## adsorbate-free Co(0001), surface Co atom (bonded to 9 Co, and to Si of the adsorbate; level with the adsorbate-free surface's top heavy atom) beside reacted SiI4 (split into Si (on Co) and 4 × I (on Co)), adsorption density 1.19 nm⁻²
r2SCAN ΔSCF on r2SCAN+rVV10 geometries results
remark: its lab check passed, but had no case like this; other products may be lower; about the mean of a spin-split line
core-level Co 2p3/2 binding-energy shift (relative to the substrate's own line): -0.05 eV
initial-state part of the Co 2p3/2 shift (relative to the substrate's own line): -0.11 eV
final-state (screening) part of the Co 2p3/2 shift (relative to the substrate's own line): 0.06 eV

## (110)-oriented MgF2 surface, reaction Mg(CH3COO)2* → Mg vacancy + Mg(CH3COO)2(g) at a top Mg atom (originally bonded to 5 F), surface unit cell of 1.58 nm²
ωB97M-V//r2SCAN+rVV10 results
remark: not checked against measurements; a state may be metastable
desorption energy of the etch product: 5.53 eV

## O2 on fluorinated α-Al2O3(1-102) (8.2 terminal and 8.2 bridging F per nm²), associative (non-dissociative) adsorption at 0.82 nm⁻²
HSE06-D3//r2SCAN+rVV10 results
remark: not checked against measurements; the surface is metastable, as it has a lower form
adsorption energy (negative if bound): -0.09 eV

## amorphous In-Zn-O with In:Zn = 1:3, H atom (neighbours Zn at 1.61 Å (which has 3 O), Zn at 1.66 Å (2 O); nearest O at 2.56 and 2.63 Å) at an O vacancy holding one H (charge 0; as H on metal; the missing O was bonded to 1 In and 3 Zn; nearest metals Zn at 1.6 Å, In at 2.1 Å, Zn at 2.1 Å, Zn at 2.1 Å and Zn at 3.1 Å)
HSE06 on r2SCAN geometries results
remark: a learned potential made the glass; it may ionize in a larger cell; this form is never the stable one in HSE06
net s spin on the atom (in its PAW sphere): 0.039 electrons

## solid Fe(C5H4Br)(C5H5) (C5H4Br has SMILES Brc1ccc[cH-]1), crystalline molecular solid, P21/c symmetry, primitive-cell Z = 8
rev-vdW-DF2 results
density: 2.009 g/cm³
lattice constant along the unique axis: 11.576 Å

## pre-reactive complex for gas-phase ligand exchange between WH(O)Cl3 and BH3 to form WH2(O)Cl2 and BH2Cl, in the singlet electronic state
ωB97X-D3(BJ) results
W-Cl distance (bond that the reaction breaks): 2.26 Å
W-Cl Mayer bond order (bond that the reaction breaks): 1.21
B-H distance (bond that the reaction breaks): 1.36 Å
B-H Mayer bond order (bond that the reaction breaks): 0.43
W-H distance (bond that the reaction forms): 1.88 Å
W-H Mayer bond order (bond that the reaction forms): 0.50

## gas-phase dissociation NbF4(OtBu)⁻ → NbF4 + OtBu⁻
ωB97M-V//ωB97X-D3(BJ) results
remark: not checked against measurements
dissociation energy at 0 K: 3.76 eV

## surface reaction IrCl(CO)3(ads) → Ir(CO)3(ads) + Cl(ads) on Al/Ir-terminated IrAl(110) initially covered with C2H5 at 3.9 per nm², 1.02 nm² surface supercell
harmonic transition-state theory on rev-vdW-DF2 results
remark: this method missed its lab check on clean surfaces' barriers; the saddle has no imaginary mode on a rigid slab; any barrier to entering the layer is left out; may be too fast, as any rise to the separated fragments isn't counted
log10 of the reaction probability per collision from the gas (300 °C, if the layer doesn't block it): 0.0

## hafnium zirconate (Pc), Si–W complex (Si(Hf)–W(Hf)), ferroelectric orthorhombic phase with alternating (001) planes of Hf and Zr, q = +2
DFT-r2SCAN results
Bader charge of Zr (one atom 4.4 Å from the defect's centre): 2.67 e

## β-Si3N4(0001) with a NH2 coverage of 6.0 nm⁻² and a NH coverage of 6.0 nm⁻², etch step (*N)2SiF2 + HF(g) + HF(g) → (*N)SiF3 + *NH + HF(g) (HF breaking the Si-N back bond, with a second HF as the proton's relay; once the site has reacted with 1 HF; the site also has a dative bond to *NH2), surface unit cell of 1.50 nm²
RPBE//r2SCAN+rVV10 results
remark: not checked against measurements; other bonds change too
reaction energy (from the separated reactants to the separated products, at the best site found): -1.49 eV

## bare Ta(110), ordered monolayer of the phosphonic acid C6H7O3P (R-PO(OH)2 → RPO3* + H2, R = phenyl), 5.21 molecules per nm², 2 per cell
optB88-vdW on rev-vdW-DF2 geometries results
remark: not checked against measurements; noisy by about 0.05 eV
work function of the uncoated surface: 4.99 eV

## the aqueous cleavage of the Si-Si bond of SiH(SiH3)2-SiH3 (a cluster model of silicon) by F⁻, no further explicit waters, etchant at 1 mol/L, associative path
ωB97M-V/SMD//B3LYP-D4 results
remark: this method missed its lab check; with so few waters the separated reactants lie too high, so the etchant seems too reactive
electronic energy of the reactant complex relative to the separated reactants: -33.4 kJ/mol
electronic energy of the first transition state relative to the separated reactants (Si-F forms): -29.1 kJ/mol
electronic energy of the intermediate relative to the separated reactants (adduct): -49.6 kJ/mol
electronic energy of the product complex relative to the separated reactants: 1.0 kJ/mol